PBEsol run on ClLi4N (space group R-3m), (0001) biaxial strain, ε∥ = -3%, ε⊥ = 0 finished: mean distance to the nearest neighbour = 2.038 Å, shortest distance from Cl to its first shell of neighbours = 2.443 Å, longest distance from Cl to its first shell of neighbours = 2.443 Å